First-principles data

When P42/nmc tetragonal HfO2 containing 6.25% silicon on the metal sites (lattice-matched to the polar phase's (001) plane under 0% biaxial strain, own minimum-energy orientation, cation disorder from a single Hf30Si2O64 SQS) is calculated with r2SCAN+rVV10 (remark: the tetragonal cell is distorted, and is tetragonal only on average), the mean Born dynamical charge of Si is 3.90 e, the mean Born dynamical charge of Hf is 5.17 e and the mean Born dynamical charge of O is -2.55 e.